DFT results

Task: estimate the DFT (r2SCAN) result for PbMoO4 (I41/amd) (on the lattice of BaMoO4).
Answer: effective mass of electrons 0.95 m0

Task: estimate the LAK result for Ca2AuO2I (R-3m).
Answer: effective mass of electrons 0.58 m0

Q: What does SG4 give for Xe (xenon) (P6$_{3}$/mmc, hexagonal) (at 4 GPa)?
A: The effective mass of electrons is 0.30 m0.

Q: What does HISS give for C$_{6}$H$_{5}$IN$_{2}$ (P$\bar{1}$, triclinic) (remark: doubtful)?
A: The effective mass of electrons is 4.68 m0.

Task: estimate the GLLB-SC result for InP (indium monophosphide).
Answer: effective mass of electrons 0.08 m0
Experimentally, it has an electron mass of 0.077 m_e (conductivity).

Q: What does HSE06+D3 give for GeIBr2 (C2/m) (at 2 GPa)?
A: The effective mass of electrons is 0.76 m0.

Q: What does DFT (PBEsol) give for GaAlAg$_{2}$GeO$_{6}$ (C2, monoclinic)?
A: The effective mass of electrons is 0.44 m0.

Q: What does vdW-DF-cx give for K$_{4}$OBr$_{2}$ (I4/mmm, tetragonal) (+3% uniaxial strain along [110])?
A: The effective mass of electrons is 0.40 m0.

Task: estimate the SCAN result for Li2SrGeSe4 (I-42m).
Answer: effective mass of electrons 0.39 m0

Task: estimate the DFT (r2SCAN) result for CaN$_{6}$ (Fddd, orthorhombic).
Answer: effective mass of electrons 0.84 m0

Task: estimate the DFT (PBEsol) result for Zn$_{2}$KCsP$_{2}$ (P$\bar{3}$m1, trigonal).
Answer: effective mass of electrons 0.40 m0

Q: What does optB88-vdW give for C3H5AuClN (P21/m)?
A: The effective mass of electrons is 2.56 m0.

Q: What does DFT (PBEsol) give for TiPdPb (F-43m)?
A: The effective mass of electrons is 0.85 m0.

Q: What does r²SCAN+D4 give for C$_{2}$As$_{2}$F$_{12}$N$_{2}$Te$_{4}$ (P2$_{1}$/c, monoclinic) (at 4 GPa)?
A: The effective mass of electrons is 1.09 m0.

Q: What does HSEsol give for cubic YOH (F$\bar{4}$3m, cubic)?
A: The effective mass of electrons is 0.60 m0.

Task: estimate the DFT (PBEsol) result for PbRb$_{2}$F$_{2}$I$_{4}$ (I4/mmm, tetragonal) (remark: doubtful: the gap is so narrow that the bands may be inverted).
Answer: effective mass of electrons 0.31 m0

Task: estimate the GLLB-SC result for PPbF$_{7}$ (P$\bar{1}$, triclinic).
Answer: effective mass of electrons 1.27 m0

Task: estimate the DFT (PBEsol) result for Ca3YNP2 (Immm).
Answer: effective mass of electrons 0.24 m0

Task: estimate the DFT (PBEsol) result for Al1 Ga1 In2 P4 (No. 160) (+0.8% isotropic strain within the (0001) plane).
Answer: effective mass of electrons 0.11 m0

Task: estimate the optB88-vdW result for C22H12N2O2S (P-1) (at 3 GPa) (remark: doubtful).
Answer: effective mass of electrons 3.98 m0

Task: estimate the DFT (r2SCAN) result for AlIn$_{6}$AsP$_{2}$Sb$_{4}$ (Cm, monoclinic) (remark: doubtful: the gap is so narrow that the bands may be inverted).
Answer: effective mass of electrons 0.03 m0

Q: What does revTPSS give for palmierite-type Nb$_{2}$Ba$_{3}$O$_{8}$ (+0.5% biaxial strain in the (0001) plane)?
A: The effective mass of electrons is 0.43 m0.

Task: estimate the DFT (r2SCAN) result for LuZn$_{2}$SbO$_{6}$ (C2/m, monoclinic).
Answer: effective mass of electrons 0.28 m0

Task: estimate the hybrid DFT (HSE06) result for CaBi2O6 (P-31m) (+0.5% biaxial strain in the (10-10) plane).
Answer: effective mass of electrons 0.38 m0